First-principles data

Task: estimate the PBE0-D3(BJ)/SMD//B3LYP-D4 result for the aqueous cleavage of the Si-O bond of Si(OSiH3)2(NH2)-OSiH3 (a cluster model of silicon oxynitride) by F⁻ (3 further explicit waters, etchant at 1 mol/L, associative path) (remark: this method missed its lab check; in ωB97M-V/SMD it lies below a neighboring minimum, so is no barrier from that side).
Answer: Gibbs free energy of the first transition state (Si-F bond formation) relative to the separated reactants at 25 °C 44.8 kJ/mol

Q: What does ωB97M-V/SMD//B3LYP-D4 give for the aqueous etch step in which H2O, aided by the F⁻ ion, breaks the Si-O bond of the SiO2 model cluster Si(OH)3-OSi(OH)3 (microsolvated by 3 extra waters, 1 mol/L etchant, associative route) (remark: this method missed its lab check; in ωB97M-V/SMD it lies below a neighboring minimum, so is no barrier from that side)?
A: The first transition-state free energy with respect to infinitely separated reactants (silicon–oxygen bond formation and hydrogen transfer, 25 °C) is 55.5 kJ/mol.

Task: estimate the LC-ωPBE-D3(BJ)/SMD//B3LYP-D4 result for the aqueous cleavage of the Sn-O bond of Sn(CH3)(OH)2-OSn(OH)2CH3 (a cluster model of a tin-oxo resist) by HF2⁻ (3 further explicit waters, etchant at 1 mol/L, a path on which the metal first binds the new group) (remark: this method missed its lab check; in ωB97M-V/SMD it lies below a neighboring minimum, so is no barrier from that side; includes the metal's uptake of water; the metal may hold too few waters; forms with a further bridge, which can be much lower, were left out).
Answer: first transition-state free energy with respect to infinitely separated reactants (tin–fluorine bond formation and hydrogen transfer, 25 °C) 10.5 kJ/mol

Q: What does r2SCAN-D4/SMD//B3LYP-D4 give for the reaction Si(OH)3-SiH3 + H2O (Si-Si cleavage, aqueous, Si cluster model) (1 further explicit water, in pure water, associative path) (remark: this method missed its lab check; in ωB97M-V/SMD it lies below a neighboring minimum, so is no barrier from that side)?
A: The Gibbs free energy of the first transition state (Si-O bond formation) relative to the separated reactants at 25 °C is 62.2 kJ/mol.

Task: estimate the DLPNO-CCSD(T)/CBS//B3LYP-D4 plus ωB97M-V/SMD solvation result for HF-induced splitting of SiH2(OH)-SnH3 (SiGeSn model cluster) at its Si–Sn bond under aqueous conditions (microsolvated by 3 extra waters, 1 mol/L etchant, associative route) (remark: this method missed its lab check; in ωB97M-V/SMD it lies below a neighboring minimum, so is no barrier from that side).
Answer: Gibbs free energy of the first transition state (Si-F bond formation and 2 H transfers) relative to the separated reactants at 25 °C 69.1 kJ/mol and free energy at 25 °C of the second activated complex (2 hydrogen transfers) relative to the sum of the individual reactant free energies 66.8 kJ/mol